Calculated properties

Task: estimate the r²SCAN+SOC result for In5P2Sb3 (Immm, no. 71).
Answer: computed bandgap 0.00 eV

Task: estimate the DFT (r2SCAN) result for Cu-site Ag (Ag_{Cu}) in YbCuSb (P63/mmc, no. 194) (substitution level 1/8) (remark: doubtful: the average over energy may be far from the value at the Fermi level itself, and can even change the other way).
Answer: D(E) averaged from about 0.4 eV below to about 0.4 eV above EF 4.313 states/eV per atom